Calculated properties

compound, system, method, remark, result
Al impurity at the Sigma 11 (332) symmetric tilt boundary about [1-10] in fcc Cu, solute coverage of one atom per 1.20 nm², r2SCAN, this method missed its lab check, min E_seg vs. substitutional solute in bulk Cu (E_seg < 0: segregation favored) -0.12 eV
indium at the coincidence-lattice interface of copper (111) with the nitrogen-terminated (0001) face of WC-type TaN, "0.66 nm² of interface per solute atom, surface cell ratio 4:3, relative rotation 30°, residual TaN strain -0.6% / -0.6%", r2SCAN, "not checked against measurements; an idealized interface, with no sites tried inside the TaN", min E_seg vs. substitutional solute in bulk Cu (E_seg < 0: segregation favored) 0.01 eV
"Ru at the Cu(111)‖3C-SiC(111) coincidence interface, SiC being Si-terminated", "solute at the most compressed of the Cu sites, 0.72 nm² of interface per solute, matching 13:9 surface unit cells, rotated 13.9°, SiC at -1.4% and -1.4% strain", r2SCAN, "not checked against measurements; an idealized interface, with no sites tried inside the SiC", "ΔE_seg (bulk Cu substitutional reference, negative = exothermic segregation) -0.08 eV"
Zr-doped Cu(111)/bcc Ta(110) coincidence interface, "solute coverage 1 atom per 0.78 nm², 14:10 coincidence cell, 10.2° rotation, Ta strained 3.1% and -2.7%", r2SCAN, "not checked against measurements; an idealized interface, with no sites tried inside the Ta", min E_seg vs. substitutional solute in bulk Cu (E_seg < 0: segregation favored) -0.43 eV
Au solute atom at a CSL interface of Cu(111) and Ru(0001), "substituting on the most compressed Cu site, one solute atom per 0.72 nm², matched at 13:12 surface cells, rotated by 16.1°, Ru strained by -2.7% and -2.7%", r2SCAN, "not checked against measurements; an idealized interface, with no sites tried inside the Ru", "ΔE_seg (bulk Cu substitutional reference, negative = exothermic segregation) 0.07 eV"
Ag at the coincidence interface of Cu(111) with β-Si3N4(0001), "one solute atom per 0.50 nm², matched at 9:1 surface cells, rotated by 0°, Si3N4 strained by -0.3% and -0.3%", RPBE, "not checked against measurements; an idealized interface, with no sites tried inside the Si3N4", min E_seg vs. substitutional solute in bulk Cu (E_seg < 0: segregation favored) -0.26 eV
Ru at the Cu(111)/α-Al2O3(0001) coincidence interface with Al-terminated α-Al2O3, "solute replacing the most open Cu atom, one per 0.72 nm², 13:4 surface-cell coincidence, 13.9° rotation, strain on Al2O3 -4.2% and -4.2%", r2SCAN, "not checked against measurements; an idealized interface, with no sites tried inside the Al2O3; the cell's two interfaces act on each other across the thin layer", "ΔE_seg (bulk Cu substitutional reference, negative = exothermic segregation) 0.02 eV"
Co at the coincidence boundary between Cu (111) and hexagonal wurtzite AlN (000-1) terminated by N, "solute replacing the most open Cu atom, one per 0.72 nm², 13:9 surface-cell coincidence, 13.9° rotation, strain on AlN -2.2% and -2.2%", r2SCAN, "not checked against measurements; an idealized interface, with no sites tried inside the AlN", "ΔE_seg (bulk Cu substitutional reference, negative = exothermic segregation) -0.06 eV"
Ti segregated to the coincidence interface between Cu(001) and TiN(001), "solute replacing Cu, d = 0.8 Å from the interface plane, solute density 1/0.83 nm⁻², coincidence cell 13:9, twist 33.7°, ε(TiN) = 1.5%, 1.5%", r2SCAN, "not checked against measurements; an idealized interface, with no sites tried inside the TiN", "ΔE_seg (bulk Cu substitutional reference, negative = exothermic segregation) -1.09 eV"
Sn solute atom at a CSL interface of Cu(111) and Ti(0001), "solute coverage 1 atom per 0.66 nm², 4:3 coincidence cell, 30° rotation, Ti strained -0.6% and -0.6%", RPBE, "not checked against measurements; an idealized interface, with no sites tried inside the Ti", min E_seg vs. substitutional solute in bulk Cu (E_seg < 0: segregation favored) -0.26 eV
P at the coincidence interface of Cu(111) with Ta-terminated trigonal Ta2N(0001), "substituting on the most open Cu site, one solute atom per 0.72 nm², matched at 13:9 surface cells, rotated by 13.9°, Ta2N strained by -1.2% and -1.2%", r2SCAN, "not checked against measurements; an idealized interface, with no sites tried inside the Ta2N", "ΔE_seg (bulk Cu substitutional reference, negative = exothermic segregation) -0.54 eV"